{"formula": "K3Ag2AuAs2", "sg": "#12", "xc": "HSE", "calculated E_g [eV]": 1.65}
{"formula": "YMn3Al9", "sg": "#12", "xc": "HSE", "D(E) averaged from about 0.4 eV below to about 0.4 eV above E_F [states/eV per atom]": 0.295}